Calculated properties

Compound, Space group, Case, Theory, Remark, Surface energy [J/m2]
magnesium nickel silicide (MgNi6Si4), P-6m2, "(10-10)-oriented surface, spin-restricted", r2SCAN, -, 1.6
NaBi4Cu3W8O32, P-1, (1-10)-oriented surface, r2SCAN, -, 0.5
cadmium vanadium oxide (Cd2V2O7), Fd-3m, (110)-oriented surface, r2SCAN, perhaps lowered by a distortion, 0.9
Ba2WO3F4, Cc, (100) surface, r2SCAN, -, 0.6
Hf4Ru5In, R-3m, (10-17) surface, r2SCAN, -, 2.6
intermetallic SrAg2In2, Pnma, (010)-oriented surface, r2SCAN, -, 0.8
DyFe2SiC, Cmcm, (112) surface, r2SCAN, -, 1.8
BaCu2Ga, R-3m, (11-26) surface, PBEsol, -, 0.9
Cu2ZnSiTeSe3, Cm, (221) surface, r2SCAN, -, 0.4
lutetium scandium oxide (LuScO2), R-3m, (01-12)-oriented surface, r²SCAN+rVV10, -, 1.1
praseodymium bismuth zirconium oxide (PrBi7Zr6O24), P1, (001)-oriented surface, r2SCAN, -, 0.8
silver cadmium gallium selenide (AgCdGaSe3), I-42d, (105)-oriented surface, r2SCAN, -, 0.4
Ag8Se, I4/mmm, (110) surface, r2SCAN, -, 0.8
beta-ZrSi, Cmcm, (111)-oriented surface, PBEsol, -, 1.8
SbSiTe3, R-3, (0001)-oriented surface, r²SCAN+D4, -, 0.1
CdC4HO4N3·2H2O, P21/c, (100)-oriented surface, r²SCAN+rVV10, -, 0.3
intermetallic ZnGaSnBi3, Imm2, (015)-oriented surface, r²SCAN+rVV10, -, 0.5
strontium gallium oxide (Sr3Ga2O6), R-3c, (11-26)-oriented surface, r2SCAN, -, 1.1
Ta6Fe7 μ phase, -, (10-11)-oriented surface, r2SCAN, -, 3.0
Ni2In-type Zr2Al, -, (10-10)-oriented surface, r²SCAN+rVV10, -, 2.1
scandium zirconium nitride (Sc2Zr2N3), C2/m, (001)-oriented surface, r2SCAN, -, 2.1
LaP3O9, C2221, (110)-oriented surface, r²SCAN+rVV10, -, 0.7
lanthanum scandium nickel phosphide (LaScNiP2), P-3m1, "(10-13)-oriented surface, spin-restricted", r2SCAN, -, 1.3
Tl9HoTe6, I4/m, (103) surface, r²SCAN+rVV10, perhaps lowered by a distortion, 0.4
CaNi4B, P6/mmm, "(10-10) surface, no spin", r2SCAN, -, 1.9
calcium cadmium titanium fluoride (Ca3CdTi8F40), Cm, (001)-oriented surface, r2SCAN, perhaps lowered by a distortion, 0.3
yttrium bismuth chromium oxide (Y6Bi17CrO36), P1, (010)-oriented surface, r2SCAN, -, 0.5
AgCd2GaS4, I-42m, (110) surface, r2SCAN, -, 0.5
calcium aluminum oxide (Ca11Al14O32), C2, (31-2)-oriented surface, r2SCAN, may be polar, 1.3
lithium neodymium titanium oxide (LiNdTi2O6), Pmc21, (010)-oriented surface, r2SCAN, -, 1.2
tantalum zinc boride (Ta4ZnB), P4/mcc, (211)-oriented surface, PBEsol, -, 3.0
silver rhodium sulfide (AgRhS2), P21/m, (100)-oriented surface, r2SCAN, -, 0.6